DFT results

When the As_Te defect (site 10 of 10) in Ge₂Bi₂Te₅ (P1, No. 1) (1 of 20 replaced) is calculated with PET-OMAD-S (machine-learned potential), the ΔE_sub is 0.51 eV.